We ran MEAM (force field) on Fe3Al (space group Fm-3m) (+0.75% uniaxial strain along [110]) and found that its volume per atom is 12.0 Å³ per atom.

When tetragonal SrPtCd6 (space group P4/mmm) is calculated with MACE-MPA-0 (machine-learned potential), the volume per atom is 26.0 Å³ per atom.

We ran HSE06+D3 on orthorhombic elemental bromine (Br) (space group Cmce) and found that its calculated minimum direct band gap is 2.950 eV.

We ran vdW-DF2 on cubic TiPdNi4 (space group F-43m) (+2.4% strain applied along the [001] axis) and found that its average DOS within approximately ±0.2 eV of the Fermi level is 1.177 states/eV per atom, its ΔE vs. the undeformed cell is 3.635 meV/atom and its applied uniaxial stress (σ > 0 for tension) is 3.727 GPa.

We ran optB88-vdW on tetragonal TiRu4Ge3 (space group I4/mmm) (remark: doubtful: it includes the strain energy of another functional's geometry) and found that its ΔHf is -0.38 eV per atom.

When tetragonal Ag2Zn5Al (space group I4/mmm) (initialized in the I4mm phase) is calculated with PBEsol, the ΔHf is 0.00 eV per atom.

We ran rVV10 on monoclinic C9H3Cl2NO2S (space group C2/c) (external pressure of 3 GPa) and found that its CBM effective mass is 4.45 m0.

When cubic IrSi2 (space group Fm-3m) is calculated with r2SCAN, the volume per atom is 15.3 Å³ per atom.